Simulation summary

Within r²SCAN, the crystalline Nb3Zr/a-Al2O3 interface, interfacial oxygen 7 nm⁻² (remark: a learned potential made the glass) is found to have a work function of the separated electrode of 3.953 eV and a W_sep (unrelaxed) of 1.956 J/m2. Within r²SCAN, largely disordered Al3Ru on amorphous Al2O3 with 4.5 O/nm² between them (remark: a learned potential made the glass) is found to have a work function of the separated electrode of 4.782 eV. Within r²SCAN, the largely disordered Mg/a-Al2O3 interface, interfacial oxygen 4.5 nm⁻² (remark: a learned potential made the glass) is found to have a work function of the separated electrode of 3.574 eV. the crystalline IrW/a-HfSiO4 interface was studied in r²SCAN (remark: a learned potential made the glass), where its work function of the separated electrode equals 5.002 eV and its W_sep (unrelaxed) equals 1.614 J/m2. the crystalline NiPt/a-HfO2 interface, interfacial oxygen 7 nm⁻² was studied in r²SCAN (remark: a learned potential made the glass), where its work function of the separated electrode equals 6.219 eV and its W_sep (unrelaxed) equals 1.979 J/m2. the crystalline AuTa/a-ZrO2 interface, interfacial oxygen 7 nm⁻² was studied in r²SCAN (remark: a learned potential made the glass), where its work function of the separated electrode equals 5.423 eV and its W_sep (unrelaxed) equals 3.526 J/m2. the crystalline V/a-HfSiO4 interface, interfacial oxygen 7 nm⁻² was studied in r²SCAN (remark: a learned potential made the glass), where its work function of the separated electrode equals 4.723 eV and its W_sep (unrelaxed) equals 1.491 J/m2. Within r²SCAN, largely disordered Cd3Al on amorphous Al2O3 with 7 O/nm² between them (remark: a learned potential made the glass) is found to have a work function of the separated electrode of 4.765 eV.